Ge<sub>2</sub>Si<sub>3</sub>C<sub>3</sub>Sn<sub>2</sub> (#156) / WC / near-Fermi-level density of states (DOS, window half-width ≈ 0.2 eV): 0.167 states/eV per atom
PbCdSe2 (P-6m2) / vdW-DF2 / near-Fermi-level density of states (DOS, window half-width ≈ 0.2 eV): 0.347 states/eV per atom
HfCl<sub>3</sub> (#193) / PBE (remark: doubtful) / near-Fermi-level density of states (DOS, window half-width ≈ 0.2 eV): 0.370 states/eV per atom
ScBN<sub>2</sub> (#164), keeping the AlBN<sub>2</sub> lattice / optB86b-vdW (remark: doubtful) / near-Fermi-level density of states (DOS, window half-width ≈ 0.2 eV): 0.513 states/eV per atom
L10 ZnPt / PBE / near-Fermi-level density of states (DOS, window half-width ≈ 0.2 eV): 0.226 states/eV per atom / Fermi-surface average of v<sub>F</sub>: 11.12 10⁵ m/s
Sn<sub>2</sub>AgNi<sub>5</sub> (#38), at p = 5 GPa / LDA / near-Fermi-level density of states (DOS, window half-width ≈ 0.2 eV): 0.572 states/eV per atom
PbNaKN<sub>2</sub> (#115) / PBE (remark: doubtful) / near-Fermi-level density of states (DOS, window half-width ≈ 0.2 eV): 0.140 states/eV per atom
SrTiNi2Bi2 (R3m), +1.6% biaxial strain in the (0001) plane / PBEsol (remark: doubtful) / near-Fermi-level density of states (DOS, window half-width ≈ 0.2 eV): 0.206 states/eV per atom